Compound & System & Theory & Remark & Solution energy referenced to bulk Ga [eV] \\
\hline
excess Ga atom in non-crystalline Ti42Si8N50 & initially placed in the largest voids and relaxed, averaged over sites & PBEsol on r2SCAN geometries & not checked against measurements; a learned potential made the glass; the glass settled further at some sites & 0.10 \\